{"compound": "LaAgMg3In2", "space_group": "P-4m2", "method": "HSE06 hybrid DFT", "volume [Å³ per atom]": 25.2}